Calculated properties

According to PBEsol, AlIn3Ge2S2 [C2] has a volume of 26 A^3/atom.
At the PET-OMat-S (machine-learned potential) level, TiSi3C4 [P3m1] (+1.6% uniaxial strain along [1-100]) shows a volume of 11 A^3/atom.